Calculated properties

Si-Si oxidation step for SiGeSn in aqueous H2O2 (cluster model: Si(SiH3)(SnH3)(OH)-SiH3), 3 additional explicit water molecules, 1 M etchant, stepwise oxidation by ωB97M-V/C-PCM//B3LYP-D4 (remark: this method missed its lab check; the change with temperature is unreliable) -> log10 of the Eyring rate per bond in s⁻¹ (80 °C, 1 mol/L of etchant) -5.8
the sixth transition state in the aqueous cleavage of the Si-O bond of Si(NH2)(OH)2-OSiH3 (a cluster model of silicon oxynitride) by H3PO4 with H3O⁺, 3 further explicit waters, etchant at 1 mol/L, its parts already together, associative path; at this point: Si-O breaks by ωB97M-V/SMD//B3LYP-D4 -> Si-O Wiberg bond order (bond to the leaving group) 0.17, intrinsic atomic orbital charge on the central Si 1.91 e, intrinsic atomic orbital charge on the leaving O -0.86 e
monoclinic cobalt monogermanide by HSE06 (remark: not checked against measurements; this method has a lower state, which isn't used) -> Fermi surface area summed over both spins 25.0 Å⁻², mean Fermi velocity 7.03 ×10⁵ m/s, density of states at the Fermi level 0.298 states/(eV atom)
homogeneous gas reaction in which PtF6 and BCl3 swap ligands to yield PtClF5 and BCl2F by ωB97X-D3(BJ) -> Pt-Cl distance (new bond in the first product) 2.23 Å, Pt-Cl Mayer bond order (new bond in the first product) 0.96, Hirshfeld charge on the Pt in the first product 0.91 e, B-F distance (new bond in the second product) 1.32 Å, B-F Mayer bond order (new bond in the second product) 1.27, Hirshfeld charge on the B in the second product 0.25 e
monoanion [MoOF(OH)3(H2O)]⁻ in water solution, distorted Oh, 2S+1 = 2 by ωB97M-V/SMD//B3LYP-D4 with no outer waters -> intrinsic atomic orbital charge on Mo 1.82 e, intrinsic atomic orbital charge on the F ligand -0.65 e, mean intrinsic atomic orbital charge per hydroxide ligand -0.53 e, intrinsic atomic orbital charge on the oxo ligand -0.65 e, intrinsic atomic orbital charge on the water ligand 0.06 e, intrinsic atomic orbital charge on the most positive H 0.416 e
hexagonal boron nitride, nearest-neighbor O_N–Si_B pair, at the measured lattice, charge -1, spin 1/2, about C1 symmetry, nucleus: B with 3 N at 1.52 to 1.53 Å, 2.16 Å from the atom with the most spin by HSE06 (remark: this charge is never the stable one) -> quadrupole coupling eQVzz/h of ¹¹B 0.53 MHz, field-gradient asymmetry η 0.16, net spin on the atom (in its Voronoi cell) 0.128 electrons, net s spin on the atom (in its PAW sphere) 0.014 electrons, net p spin on the atom (in its PAW sphere) 0.058 electrons
Ta2N (P-31m), dissolved V, rich limits set by the pure elements or spontaneous vacancies, ignoring other compounds by optB86b-vdW on r2SCAN geometries (remark: the same calculation in r2SCAN missed its lab check) -> equilibrium activation energy of diffusion by Ta vacancies, from its most stable site (Ta-rich) 5.94 eV, equilibrium activation energy of diffusion by Ta vacancies, from its most stable site (N-rich) 4.40 eV
bare TiN(100), band of the antisymmetric Ti-N stretch of N bonded to Mo and five Ti (the lower in wavenumber of 2 such; one mode per cell) at the reacting site after the step MoO2Cl2 → MoO2Cl* + Cl*, 1.2 nm² cell by GGA-PBEsol (remark: the product may have lower forms) -> mean length of the stretching bonds 2.151 Å
monoclinic hafnium dioxide (P2_1/c, no. 14), Fe_Hf center by HSE06 (remark: this charge state isn't settled) -> distance from the Fe atom to its nearest neighbour, O (charge +4) 1.77 Å, displacement of the Fe atom from the lattice site (charge +4) 0.49 Å, distance from the Fe atom to its nearest neighbour, O (charge +2) 1.78 Å, displacement of the Fe atom from the lattice site (charge +2) 0.44 Å, distance from the Fe atom to its nearest neighbour, O (charge -1) 1.95 Å, displacement of the Fe atom from the lattice site (charge -1) 0.13 Å
silicon (001) (clean, 2x1 reconstruction), band of the scissor of NH2 bonded to Ge (one mode per cell) at the reacting site after the step NH3(g) → NH2* + H* (at neighbouring atoms of two dimers in one row (bare Ge and bare Ge)), A_cell = 2.4 nm² by GGA-PBEsol (remark: not checked against measurements; the product may have lower forms; rough, from few k-points) -> infrared intensity (per cell, summed over both in-plane directions) 1.9 km/mol
alpha-cristobalite SiO2 (101) surface, single silanol coverage 4.9 /nm², reaction O-Hf(NEt2)3* + H → O-Hf(NEt2)2* + HNEt2 (ligand's removal by a hydrogen atom; following O-H* + Hf(NEt2)4 → O-Hf(NEt2)3* + HNEt2; the grafted Hf is bonded to one O and one OH of the surface), lateral cell area of 1.63 nm² by RPBE//r2SCAN+rVV10 (remark: not checked against measurements; the surface has already gained unpaired spins) -> adsorption energy before reaction (negative if bound) -0.51 eV
clean 4H-SiC(11-20), etch step SF6(g) → 4 F (each on 1 Si) + SF2 (on 1 C) (SF6 breaking its S-F bond), A = 1.07 nm² per surface cell by r2SCAN+rVV10 -> F-S distance at the transition state (a bond that the reaction breaks) 1.87 Å, lower bound on the transition state's imaginary frequency 591 cm-1
α-aluminium oxide, Be_Al center, charge +2, spin 3/2, about C3 symmetry, nucleus: Be with 3 O at 1.58 Å, part of the defect, 2.84 Å from the atom with the most spin by HSE06 -> isotropic ⁹Be hyperfine coupling a 0.25 MHz, axial ⁹Be hyperfine coupling b (A∥ = a + 2b) -0.18 MHz, quadrupole coupling eQVzz/h of ⁹Be 2.18 MHz, field-gradient asymmetry η 0.00, net spin on the atom (in its Voronoi cell) -0.005 electrons, net s spin on the atom (in its PAW sphere) -0.001 electrons
reaction Al(dmap)I2* → AlI2* + dmap* on Al-terminated NiAl(100), dmap: 1-dimethylamino-2-propoxide by rev-vdW-DF2 (remark: this method puts whole depositions too far uphill; an adsorbate has partly split) -> reaction energy (each species adsorbed separately) 0.04 eV
C_i at the CoSi2(111)/Ru(0001) CSL interface (Si-terminated CoSi2), area per solute 0.86 nm², surface cell ratio 7:13, relative rotation 5.2°, residual Ru strain 2% / 2% by r²SCAN (remark: this method missed its lab check; an idealized interface, with no sites tried inside the Ru; it's nearly two separate defects in one place; the conductor would break within itself first) -> Rice-Wang change in the work of separation per solute atom (negative if embrittling) (solute on the CoSi2 fracture surface) 0.91 eV, change in the work of separation per area (solute on the CoSi2 fracture surface) 0.17 J/m²
oxygen vacancy with incorporated fluorine near the interface between amorphous ZrO2 and the amorphous Al2O3 beneath it, distance from interface 1 into the amorphous Al2O3: 5.2 Å by r²SCAN (remark: one site in one model; a nearby site is lower; a lower state of another sort isn't counted; a lower structure may be missing; not checked against measurements) -> binding energy (positive if bound) relative to interstitial F 5.5 Å into the amorphous Al2O3 (Fermi level at the VBM of amorphous ZrO2) 3.98 eV
β-Si3N4(10-10) with 4.5 NH2 and 4.5 NH per nm², etch step (*N)3Si(NH2) + HCl(g) → (*N)3SiCl + NH3(g) (HCl replacing NH2), 1.32 nm² cell by RPBE//r2SCAN+rVV10 (remark: not checked against measurements) -> reaction energy (from the separated reactants to the separated products) -0.27 eV, reaction energy (from the separated reactants to the adsorbed products, before desorption) -0.35 eV, desorption energy of the gaseous product 0.08 eV
an O vacancy with added S near the interface of amorphous Al2O3 on β-Ga2O3(-201), 1.1 Å into the amorphous Al2O3 from interface 1 by HISS (remark: one site in one model; a metastable level in HSE06; the same calculation in HSE06 missed its lab check) -> transition level above valence band of β-Ga2O3 (+1/0) 2.18 eV
FeCl2 surface with (10-14) orientation, reaction FeI* + Cl* + HI(g) → FeI2* + HCl(g) at a top Fe atom (originally bonded to 5 Cl), A = 1.50 nm² per surface cell by HSE06-D3(BJ)//r2SCAN+rVV10 (remark: not checked against measurements) -> reaction energy of the ligand's uptake -0.18 eV
a-GaZnO (Ga:Zn = 1:5), Zn atom (bonded to 4 O; 3.93 Å from the defect) (the lower in shift of 2 such) at an O vacancy holding one H (charge +1; as H on metal; the missing O was bonded to 1 Ga and 3 Zn; nearest metals Zn at 1.7 Å, Zn at 2.1 Å, Zn at 2.2 Å, Ga at 3.0 Å and Zn at 3.4 Å) by r²SCAN (remark: not checked against measurements; a learned potential made the glass; without the cell's charged background, about 0.2 eV higher per unit of positive charge; with the core hole its sign may differ) -> initial-state Zn 1s binding-energy shift (relative to its element's mean in the defect-free film) -0.54 eV, initial-state Zn 1s binding-energy shift (relative to the same atom without the defect) 0.09 eV
monoclinic (P21/c) ZrO2 with Ga on 6.25% of the cation sites and compensating vacancies on 1.56% of the O sites, clamped to the polar phase's (111) plane at +2% biaxial strain, in its own lowest orientation, one quasi-random Zr30Ga2O63 cell by HSE06 on r2SCAN+rVV10 geometries (remark: not checked against measurements) -> highest filled level relative to the polar Pca21 film's (aligned at the anions) -0.13 eV, lowest empty level relative to the polar Pca21 film's (aligned at the anions) 0.00 eV
RuTi (Pm-3m, no. 221), vacancy-mediated Re diffusion, Ru-site substitutional–vacancy pair, vacancy also on the Ru site by RPBE on r2SCAN geometries (remark: the same calculation in r2SCAN missed its lab check) -> activation energy of diffusion at a fixed vacancy concentration 4.29 eV
isolated slab of 6 cation layers cleaved from bulk rutile TiO2 (P42/mnm) along the (110) plane, 1 Y_Ti and 1 H_i in a bare 2×1 cell of 38 Å², dopants in the innermost layers by PBEsol on r2SCAN+rVV10 geometries (remark: not checked against measurements) -> solution energy (taking up bixbyite Y2O3 and H2O and giving off rutile TiO2) 0.664 eV per Y, magnitude of the change on doping in the vacuum-level step 0.42 eV
prereaction complex for gas-phase formation of Ta(OH)2F3 and HF from Ta(OH)F4 and H2O by protonolysis, singlet state by PW6B95-D3(BJ)//ωB97X-D3(BJ) (remark: not checked against measurements) -> enthalpy at 298 K relative to the separated reactants -81.0 kJ/mol
ferroelectric lithium metatantalate, Co_Li center by HSE06 (remark: less sure for a partly filled d or f shell; the host's gap is unsure; this method missed its lab check) -> transition level above valence band (+3/+2) 0.95 eV, transition level below conduction band (+3/+2) 4.48 eV, transition level above valence band (+2/+1) 1.91 eV, transition level below conduction band (+2/+1) 3.52 eV, transition level above valence band (+1/0) 4.60 eV, transition level below conduction band (+1/0) 0.83 eV
reaction Ru(dmbd)(CO)3(g) + 6 AlH3(N(CH3)3)(g) → RuAl6(s) + 6 N(CH3)3(g) + 2 CH3CHCH2(g) + 3 CO(g) + 8 H2(g), dmbd: 2,3-dimethylbutadiene by rev-vdW-DF2 (remark: this method missed its lab check, putting depositions too far uphill) -> electronic reaction energy 0.61 eV, reaction free energy with each gas at 1 bar (200 °C) -7.26 eV, reaction free energy with each gas at 1 bar (300 °C) -8.80 eV, reaction free energy with each gas at 1 bar (400 °C) -10.35 eV
a Si vacancy near the interface of SiO2 on the polar faces of 4H-SiC (model 3), 3.2 Å into the 4H-SiC from interface 1, the Si face, (0001), of 4H-SiC against SiO2, at a site bonded to 4 C by HISS (remark: one site in one model; the same calculation in HSE06 missed its lab check) -> transition level above valence band of 4H-SiC (-1/-2) 2.47 eV, transition level above valence band of 4H-SiC (-2/-3) 3.18 eV
amorphous La2Hf2O7, reaction Hf-O + NH3 → Hf-NH2 + H-O of one molecule with one Hf-O bond, lowest found in a search over such bonds by r2SCAN on r2SCAN+rVV10 geometries (remark: the same calculation in r2SCAN+rVV10 missed its lab check on reaction energies; a learned potential made the glass; the search is unsure in glasses with a metal; the attacked bond doesn't fully break) -> reaction energy (from the free gas and the empty glass, negative if favourable) 0.31 eV
Y3Al5O12 garnet, vanadium on the Al site, 16a site, CN = 6 (O), d_avg = 1.92 Å by HSE06 -> distance from the V atom to its nearest neighbour, O (charge -1) 2.10 Å, displacement of the V atom from the lattice site (charge -1) 0.00 Å
diamond-cubic Ge (Fd-3m), interstitial Mn, at the measured lattice, charge +2, spin 5/2, about Td symmetry, nucleus: Mn with 10 Ge at 2.57 to 2.88 Å, part of the defect and with the most spin by HSE06 (remark: transition-metal guests' couplings missed their lab check; the orbital term is left out, and may be large) -> isotropic ⁵⁵Mn hyperfine coupling a -89.0 MHz, axial ⁵⁵Mn hyperfine coupling b (A∥ = a + 2b) 0.00 MHz
SiH3N(CH3)2* dissociation to N(CH3)2* and SiH3* on the Si-terminated NiSi2(111) surface at a precoverage of 15.6 Ni nm⁻², lateral cell area: 1.15 nm² by rev-vdW-DF2 (remark: this method missed its lab check on clean surfaces' barriers; it binds differently on the clean surface; the clean surface's value is doubtful) -> energy of the transition state less that on the clean surface, both relative to the gas -0.68 eV
a-InGaO (In:Ga = 1:2), O atom (bonded to 3 In; 3.53 Å from the defect) at an O vacancy holding one H (charge -1; as H on metal; the missing O was bonded to 3 Ga; nearest metals Ga at 1.6 Å, In at 2.2 Å, Ga at 2.3 Å, Ga at 2.9 Å and Ga at 3.4 Å) by LAK on r2SCAN geometries (remark: such values missed their lab check; a learned potential made the glass; metals trap two of the electrons, and in HSE06 such forms are almost never as stable as charge +1; the sign means little, as η is near 1) -> quadrupole coupling C_Q of ¹⁷O 4.99 MHz